DFT results

We ran r2SCAN on Si substituting for Ge at an undissociated screw dislocation in germanium (Ge) (space group Fd-3m, cubic) (Burgers vector 1/2⟨110⟩, line along ⟨110⟩, core structure: glide set, reconstructed with a double period, one defect per 16.1 Å of line) (remark: this method missed its lab check in Si) and found that its binding energy to the dislocation (positive if they attract, Fermi level 0.05 eV above the valence band) is 0.02 eV and its binding energy to the dislocation (positive if they attract, Fermi level 0.15 eV above the valence band) is 0.02 eV.
We ran HSE06 on r2SCAN geometries on Au_Ga at the As core of the vacancy-type Frank partial in gallium monoarsenide (GaAs) (space group F-43m, cubic) (Burgers vector b = 1/3⟨111⟩, dislocation line ∥ ⟨110⟩, stacking fault plane (111), most stable core found, defect spacing along the line 16.0 Å) (remark: the same calculation in r2SCAN missed its lab check in Si; the clean core has a lower form, which was corrected for; the core shifts or is rebuilt, so it depends on the defects' spacing) and found that its binding energy to the dislocation (positive if they attract, Fermi level 0.26 eV above the valence band) is 2.33 eV and its binding energy to the dislocation (positive if they attract, Fermi level 1.22 eV above the valence band) is 1.10 eV.
We ran r2SCAN on PBEsol geometries on Ge on Nb's site at the 1/2⟨111⟩ screw dislocation in Nb (space group Im-3m) (Burgers vector 1/2⟨111⟩, line along ⟨111⟩, one defect per 8.5 Å of line) (remark: this method missed its lab check in other metals) and found that its binding energy to the dislocation (positive if they attract) is 0.20 eV.
When As_Ga at the P core of the 90° Shockley partial dislocation in gallium monophosphide (GaP) (space group F-43m, cubic) (Burgers vector 1/6⟨112⟩, line along ⟨110⟩, glide plane (111), core structure: glide set, with the double-period reconstruction, one defect per 15.4 Å of line) is calculated with HSE06 on r2SCAN geometries (remark: the same calculation in r2SCAN missed its lab check in Si; includes the potential of a charged line, which depends on the cell), the binding energy to the dislocation (positive if they attract, Fermi level 0.52 eV above the valence band) is 0.45 eV and the binding energy to the dislocation (positive if they attract, Fermi level 1.48 eV above the valence band) is 2.35 eV.
When Si-site Mg impurity at the basal 30° Shockley partial dislocation with C core in carborundum (SiC) (space group P6_3mc, hexagonal) (4H polytype, Burgers vector 1/3⟨1-100⟩, line along ⟨11-20⟩, glide plane (0001), core structure: glide set, with its core atoms paired along the line, one defect per 12.3 Å of line) is calculated with HSE06 on r2SCAN geometries (remark: the same calculation in r2SCAN missed its lab check in Si), the binding energy to the dislocation (positive if they attract, Fermi level at mid-gap, charge -1 at the core and -2 in the bulk) is 1.03 eV, the binding energy to the dislocation (positive if they attract, charge 0) is 1.66 eV, the binding energy to the dislocation (positive if they attract, charge -1) is 1.45 eV and the binding energy to the dislocation (positive if they attract, charge -2) is 0.76 eV.
When interstitial He at the ⟨100⟩ edge dislocation in Ta (space group Im-3m) (Burgers vector ⟨100⟩, line along ⟨011⟩, glide plane (011), one defect per 9.3 Å of line) is calculated with PBEsol (remark: the same calculation in r2SCAN missed its lab check), the binding energy to the dislocation (positive if they attract) is 1.51 eV.
We ran dielectric-dependent r2SCAN hybrid on r2SCAN geometries on Pd dopant on the Si lattice site at the Shockley partial with 30° between its line and Burgers vector in elemental silicon (Si) (space group Fd-3m, cubic) (Burgers vector 1/6⟨112⟩, line along ⟨110⟩, glide plane (111), core structure: glide set, with its core atoms paired along the line, one defect per 15.4 Å of line) (remark: the same calculation in r2SCAN missed its lab check) and found that its binding energy to the dislocation (positive if they attract, charge 0) is 1.26 eV.
When Ga on P's site at the P core of the 90° Shockley partial in InP (space group F-43m) (Burgers vector 1/6⟨112⟩, line along ⟨110⟩, glide plane (111), core structure: glide set, with the double-period reconstruction, one defect per 16.7 Å of line) is calculated with HSE06 on r2SCAN geometries (remark: the same calculation in r2SCAN missed its lab check in Si), the binding energy to the dislocation (positive if they attract, Fermi level 0.55 eV above the valence band) is 1.91 eV and the binding energy to the dislocation (positive if they attract, Fermi level 1.35 eV above the valence band) is 2.06 eV.
We ran r2SCAN on Ga-site Cu at a full basal ⟨a⟩ screw dislocation in gallium mononitride (GaN) (space group P6_3mc, hexagonal) (Burgers vector 1/3⟨11-20⟩, line along ⟨11-20⟩, core structure: shuffle set, in the middle of a six-membered ring, one defect per 12.7 Å of line) (remark: this method missed its lab check in Si) and found that its binding energy to the dislocation (positive if they attract, Fermi level 0.16 eV above the valence band) is 1.20 eV and its binding energy to the dislocation (positive if they attract, Fermi level 2.15 eV above the valence band) is 1.28 eV.
When substitutional S on the C site at the Lomer dislocation core in carbon (C) (space group Fd-3m, cubic) (Burgers vector 1/2⟨110⟩, line along ⟨110⟩, glide plane (001), core structure: 5/7 ring, one defect per 10.1 Å of line) is calculated with dielectric-dependent r2SCAN hybrid on r2SCAN geometries (remark: the same calculation in r2SCAN missed its lab check in Si; the crystal between the cell's cores is strongly sheared), the binding energy to the dislocation (positive if they attract, Fermi level at mid-gap, charge 0 at the core and +1 in the bulk) is 5.89 eV.
We ran HSE06 on r2SCAN geometries on substitutional Be on the Al site at the Al-core 90° Shockley partial in aluminium arsenide (AlAs) (space group F-43m, cubic) (Burgers vector 1/6⟨112⟩, line along ⟨110⟩, glide plane (111), core structure: glide set, with the double-period reconstruction, one defect per 16.1 Å of line) (remark: the same calculation in r2SCAN missed its lab check in Si; includes the potential of a charged line, which depends on the cell) and found that its binding energy to the dislocation (positive if they attract, Fermi level at mid-gap, charge +1 at the core and -1 in the bulk) is 0.82 eV and its binding energy to the dislocation (positive if they attract, charge -1) is -0.26 eV.
When substitutional Fe on the Ga site at the Ga-core 90° Shockley partial in gallium(III) antimonide (GaSb) (space group F-43m, cubic) (Burgers vector 1/6⟨112⟩, line along ⟨110⟩, glide plane (111), core structure: glide set, with the double-period reconstruction, one defect per 17.3 Å of line) is calculated with r2SCAN (remark: this method missed its lab check in Si; includes the potential of a charged line, which depends on the cell), the binding energy to the dislocation (positive if they attract, Fermi level 0.07 eV above the valence band) is 0.16 eV and the binding energy to the dislocation (positive if they attract, Fermi level 0.37 eV above the valence band) is 0.09 eV.
When substitutional In on the Zn site at the Zn-core 30° Shockley partial in zinc monoselenide (ZnSe) (space group F-43m, cubic) (Burgers vector 1/6⟨112⟩, line along ⟨110⟩, glide plane (111), core structure: glide set, unreconstructed, one defect per 16.0 Å of line) is calculated with HSE06 on r2SCAN geometries (remark: the same calculation in r2SCAN missed its lab check in Si; includes the potential of a charged line, which depends on the cell), the binding energy to the dislocation (positive if they attract, Fermi level 0.62 eV above the valence band) is -0.27 eV and the binding energy to the dislocation (positive if they attract, Fermi level 2 eV above the valence band) is 1.34 eV.
We ran HSE06 on r2SCAN geometries on N-site H at an a+c mixed threading dislocation (TMD) in aluminium nitride (AlN) (space group P6_3mc, hexagonal) (slip vector 1/3⟨11-23⟩, slip plane (1-100), line sense [0001], minimum-energy core found, single defect in a cell 10.0 Å long along the line) (remark: the same calculation in r2SCAN missed its lab check in Si; the core shifts or is rebuilt, so it depends on the defects' spacing; may not be converged with the cell's size) and found that its binding energy to the dislocation (positive if they attract, Fermi level 1.35 eV above the valence band) is 3.55 eV and its binding energy to the dislocation (positive if they attract, Fermi level 4.15 eV above the valence band) is 4.84 eV.
We ran r2SCAN on PBEsol geometries on Ru substituting for Mo at a ⟨100⟩ edge dislocation in molybdenum (Mo) (space group Im-3m, cubic) (b = ⟨100⟩, ξ ∥ ⟨011⟩, (011) glide plane, defect repeated periodically every 8.9 Å along the line) (remark: this method missed its lab check in other metals) and found that its binding energy to the dislocation (positive if they attract) is 1.25 eV.